DFT results

Compound  Symmetry  Case  Theory  Calculated minimum vertical band gap [eV]
monoclinic Cs₂Ge₂Cl₃Br₃  Cm, No. 8  at 0.5 GPa  r2SCAN+D3(BJ)  0.802
rhombohedral YNaF₄  R3̄m, No. 166  +0.5% uniaxial strain along [0001]  GW (G₀W₀@PBE)  10.15
trigonal Ga₄TeSe₃  P3m1, No. 156  +1% uniaxial strain along [0001]  HSE06@PBE  1.182
HfTiSe4  Pc  -  LAK  0.856
tetragonal Zn₂SSe  P4̄m2, No. 115  +2.25% biaxial strain in the (001) plane, other dimensions held  PBEsol  1.398
tetragonal SnSiC₂  P4̄m2, No. 115  +3% biaxial strain in the (110) plane  HSE06@PBE  2.670
CdZnSi2S6  R3  -  PBEsol  1.484
cubic SnZrPb₂O₆  Fm3̄m, No. 225  -  PBE  2.463